rev-vdW-DF2 gives trigonal ordered GaTe0.5S0.5 (P-3m1) an electron effective mass of 0.12 m₀. r²SCAN gives wurtz-stannite AgCd2GaSe4 (Pmn21) an electron effective mass of 0.10 m₀.